PBEsol predicts that MnNi₂Pd₂Cu₃ [P4mm] has an a-axis lattice constant of 3.768 Å, a lattice parameter c of 6.817 Å, a mass per unit volume of 9.878 g/cc and a ⟨d_NN⟩ of 2.495 Å.
PET-MAD-S 1.6 (machine-learned potential) gives ZrSnS₂Se₂ [Cm] an arithmetic mean of the Voigt and Reuss shear moduli of 23.16 GPa, a polycrystalline Young's modulus (Hill) of 58.14 GPa, a Hill-averaged Poisson ratio of 0.255, a longitudinal wave velocity of the polycrystalline aggregate of 3.877 km s⁻¹, a S-wave velocity of the polycrystalline material of 2.222 km s⁻¹ and a Debye temperature from elastic constants of 249.7 K.
GLLB-SC gives K₄CuAgSbBi [Cm] a calculated energy band gap of 2.44 eV.
r2SCAN+rVV10 gives YHfNO2 [I212121] a volume per atom of 12.9 Å^3/atom.
BEEF-vdW gives Lu6AsS4 [Cmcm] a N(E) within ~0.4 eV of E_F of 0.498 states/eV per atom.
HISS predicts that MnCoGe [I4mm] (remark: doubtful: it relaxed to a cell whose proportions differ from the given one's by over 8%) has a bulk modulus K of 105 GPa.
mBEEF predicts that Cu2SnSb [Amm2] (remark: doubtful) has a N(E) within ~0.4 eV of E_F of 0.410 states/eV per atom.
PBEsol gives Ag₂ZnBr₂I₂ [P1] a Debye temperature from elastic constants of 119.3 K.
PBEsol gives Hg₃ZnS₃Te [Pm] a volume per atom of 26.0 Å^3/atom.
HSE06 predicts that Ni₂AuCuIn₈ [P422] (shear strain of +1.5% between the [001] and [110] directions) has a N(E) within ~0.4 eV of E_F of 0.355 states/eV per atom, an E(ε) − E(0) of 0.136 meV atom⁻¹ and a shear stress σ_s of 0.179 GPa.
r2SCAN gives Mg₂PbHg₄S₇ [R3m] a CBM effective mass of 0.13 m_e.
rVV10 gives MoTaS₄ [Pmmn] a ΔE_f of -1.05 eV atom⁻¹.
PBEsol predicts that Mg₂GaO₄ [I4/mmm] has a volume per atom of 10.8 Å^3/atom.
r2SCAN predicts that MnFePtNi₅ [Amm2] (uniaxial strain ∥ [100]: +3%, transverse dimensions constant) has a N(E) within ~0.2 eV of E_F of 0.458 states/eV per atom, a spin polarization around the Fermi energy of -37.91 % and a maximum spin magnetic moment on a single atom of 3.732 μB.
r2SCAN gives ZrNi₃Ge₄ [Pm] a volume per atom of 15.0 Å^3/atom.
PBEsol gives CdGaPSe [R3m] (remark: without LO-TO splitting) a highest Γ-point phonon frequency of 323 cm-1.